Calculated properties

Within r2SCAN, a neutral vacancy on the Ge sublattice (V_Ge) in WNbGeSi3 in No. 99 (relative to the pure elements, supercell of 24 atoms) is found to have a defect formation energy of 2.60 eV.
A neutral H interstitial in Co7Pd in P-6m2 (24-atom cell, Co-rich) was studied in r2SCAN, where its defect formation energy equals 0.20 eV.
Within r2SCAN+rVV10, neutral H in an interstitial position (H_i) in PtBi2NiO6 in No. 146 (relative to the pure elements, supercell of 30 atoms) (remark: doubtful: it includes the strain energy of another functional's geometry) is found to have a defect formation energy of 0.62 eV.
A neutral vacancy on the Ta sublattice (V_Ta) in Ta2Ba3O7 in No. 139 (relative to the pure elements, supercell of 24 atoms) was studied in HSE06 (remark: doubtful: it includes the strain energy of another functional's geometry), where its defect formation energy equals 4.27 eV.
Neutral antisite Pt on the Cu sublattice (Pt_Cu) in Al9CuAgPt in No. 99 (relative to the pure elements, supercell of 48 atoms) was studied in r2SCAN, where its defect formation energy equals -1.86 eV.
A neutral Pt-on-Zn antisite in RhPt2Zn in I4/mmm (32-atom cell, from the pure elements) was studied in r2SCAN, where its defect formation energy equals 0.87 eV.
Neutral C in an interstitial position (C_i) in Pd5La2P2 in No. 123 (relative to the pure elements, supercell of 36 atoms) was studied in optB88-vdW (remark: doubtful: it includes the strain energy of another functional's geometry), where its defect formation energy equals 2.06 eV.
Neutral antisite Ti on the In sublattice (Ti_In) in InTiHf2N in No. 123 (relative to the pure elements, supercell of 30 atoms) was studied in BLYP (remark: doubtful: it includes the strain energy of another functional's geometry), where its defect formation energy equals -0.45 eV.
A neutral vacancy on the Zn sublattice (V_Zn) in Zn3Co2Hf3 in No. 157 (relative to the pure elements, supercell of 24 atoms) was studied in r2SCAN, where its defect formation energy equals 1.76 eV.
Within PBEsol, a neutral vacancy on the Si sublattice (V_Si) (site 1 of 3) in ordered Si0.5Ge0.1Sn0.4 in No. 119 (relative to the pure elements, supercell of 30 atoms) is found to have a defect formation energy of 1.55 eV.
Within PBEsol, a neutral Sb vacancy in Cs2SnSb2 in C2/c (30-atom cell, from the pure elements) is found to have a defect formation energy of 0.91 eV.
Within r2SCAN, neutral Li in an interstitial position (Li_i) in ordered Sr0.2Ca0.8S in No. 12 (relative to the pure elements, supercell of 30 atoms) is found to have a defect formation energy of 1.14 eV.
A neutral vacancy on the Zn sublattice (V_Zn) (site 1 of 4) in Zn8LaCa3 in No. 143 (relative to the pure elements, supercell of 36 atoms) was studied in PBEsol, where its defect formation energy equals 1.55 eV.
Neutral antisite Zr on the Pb sublattice (Zr_Pb) in PbZr2C in No. 194 (relative to the pure elements, supercell of 32 atoms) was studied in BEEF-vdW (remark: doubtful: it includes the strain energy of another functional's geometry), where its defect formation energy equals 1.19 eV.
Within LDA, a neutral vacancy on the P sublattice (V_P) in In3PAs2 in No. 186 (relative to the pure elements, supercell of 36 atoms) (remark: doubtful: it includes the strain energy of another functional's geometry) is found to have a defect formation energy of 2.48 eV.
Within WC, a neutral S vacancy (next to 3 Ge) in SnGe6S3Te4 in Cm (28-atom cell, from the pure elements) (remark: doubtful: it includes the strain energy of another functional's geometry) is found to have a defect formation energy of 1.70 eV.
Within SOGGA, neutral antisite Zr on the Cr sublattice (Zr_Cr) in CrZrGe in No. 157 (relative to the pure elements, supercell of 27 atoms) (remark: doubtful: it includes the strain energy of another functional's geometry) is found to have a defect formation energy of -0.59 eV.
A neutral vacancy on the N sublattice (V_N) in pyrite-type PdN2 (48-atom supercell, Pd-rich conditions) was studied in HSE06 (remark: doubtful: it includes the strain energy of another functional's geometry), where its defect formation energy equals 3.21 eV.
Within r2SCAN+D3(BJ)-ATM, neutral antisite vanadium on the Sb sublattice in SbVO4 in No. 109 (relative to the pure elements, supercell of 24 atoms) (remark: doubtful: it includes the strain energy of another functional's geometry) is found to have a defect formation energy of -2.95 eV.
A neutral vacancy on the Mg sublattice (V_Mg) (14-fold site) in CuAuRh2Mg4 in No. 166 (relative to the pure elements, supercell of 32 atoms) was studied in MACE-MPA-0 (machine-learned potential), where its defect formation energy equals 2.44 eV.
A neutral In vacancy in beta-InSe in P63/mmc (32-atom cell, Se-rich) was studied in r2SCAN+D3(BJ), where its defect formation energy equals 1.65 eV.
A neutral H interstitial in NiAuIn4 in P4/mmm (24-atom cell, from the pure elements) was studied in HSE06 (remark: doubtful: it includes the strain energy of another functional's geometry), where its defect formation energy equals 0.38 eV.
A neutral vacancy on the Rh sublattice (V_Rh) (next to 2 Al and 10 Rh) in AlRh7 in No. 225 (32-atom supercell, Al-rich conditions) was studied in HSE06 (remark: doubtful: it includes the strain energy of another functional's geometry), where its defect formation energy equals 1.95 eV.
Within HSE06, a neutral vacancy on the Al sublattice (V_Al) (5-fold site) in Al3Au8La3 in No. 2 (relative to the pure elements, supercell of 28 atoms) (remark: doubtful: it includes the strain energy of another functional's geometry) is found to have a defect formation energy of 1.84 eV.